DFT results

According to r2SCAN meta-GGA, ErCo2B2 (space group I4/mmm) has a compression modulus of 157 GPa.

According to r2SCAN meta-GGA, Sn6NiCo (space group C2/m) has a compression modulus of 79 GPa.

According to r2SCAN meta-GGA, CaY2Zn4Si4 (space group Immm) has a compression modulus of 86 GPa.

At the r2SCAN+rVV10 level, BiAgBa (space group P6_3/mmc) shows a compression modulus of 41 GPa.

According to r2SCAN meta-GGA, Mn12Ho2P7 (space group P-6) has a compression modulus of 89 GPa.

According to r2SCAN meta-GGA, Ag3Pt5 (space group Amm2) has a compression modulus of 195 GPa.

According to r2SCAN+rVV10, thallium lead triiodide (space group Cmcm) has a compression modulus of 22 GPa.

According to r2SCAN meta-GGA, SnPtNd (space group P-62m) has a compression modulus of 110 GPa.

According to r2SCAN meta-GGA, Ta4Nb4Ru (space group I4/mmm) has a compression modulus of 204 GPa.

According to r2SCAN+U, Rb2LiFeF6 (space group Fm-3m) has a compression modulus of 50 GPa.

At the r2SCAN+rVV10 level, C10H10CdCl2N2 (space group P2_1/c) shows a compression modulus of 15 GPa.

At the r2SCAN+rVV10 level, AgBa3O (space group C2/m) shows a compression modulus of 18 GPa.

According to r2SCAN meta-GGA, Ni2ZrP2 (space group I4/mmm) has a compression modulus of 189 GPa.

According to r2SCAN meta-GGA, FeB-type CuLa has a compression modulus of 53 GPa.

At the r2SCAN meta-GGA level, Au2Pt7Y3 (space group R-3m) shows a compression modulus of 175 GPa.

According to r2SCAN meta-GGA, TiCoCuS4 (space group Imma) has a compression modulus of 108 GPa.